First-principles data

Formula & Symmetry & System & Functional & Remark & Axial ⁹¹Zr hyperfine coupling b (A∥ = a + 2b) [MHz] \\
\hline
monoclinic ZrO$_{2}$ & - & iron atom occupying a zirconium lattice site (FeZr), charge +1, spin 5/2, about C1 symmetry, nucleus: Zr with 7 O at 2.04 to 2.29 Å, 3.15 Å from the atom with the most spin & r²SCAN on HSE06 geometries & hardly checked against measurements for such a metal; the isotropic part lacks core polarization; in a test radical the isotropic part was over 25% off the all-electron value & -0.53 \\
monoclinic ordered Hf$_{0.5}$Zr$_{0.5}$O$_{2}$ & Pc & nitrogen atom occupying an oxygen lattice site (NO), polar orthorhombic phase, Hf and Zr in alternate (001) planes, charge +2, spin 1/2, on the O site with 2 Hf and 1 Zr at a mean 2.11 Å, about C1 symmetry, nucleus: Zr with 7 O at 2.02 to 2.45 Å, 3.25 Å from the atom with the most spin & HSE06 & the isotropic part lacks core polarization & -2.20 \\